Computed values

Q: What does r2SCAN with spin-orbit coupling in second variation give for FeNi2Pt intermetallic in P4/mmm, no. 123?
A: The r2SCAN m_orb at the site with the largest local moment is 0.064 μB.

Q: What does r2SCAN with spin-orbit coupling in second variation give for tungsten cobalt phosphide (WCo7P2) in I4/mmm, no. 139?
A: The r2SCAN m_orb at the site with the largest local moment is 0.067 μB.

Q: What does r2SCAN with spin-orbit coupling in second variation give for Co2N in Pnnm?
A: The r2SCAN m_orb at the site with the largest local moment is 0.033 μB.

Task: estimate the r2SCAN with spin-orbit coupling in second variation result for rhenium manganese silicide (ReMnSi) in P-62m, no. 189.
Answer: r2SCAN m_orb at the site with the largest local moment 0.087 μB